Computed values

r2SCAN predicts that the (113) surface of MgCuAs in P4/nmm has an E_surf of 0.76 J/m^2.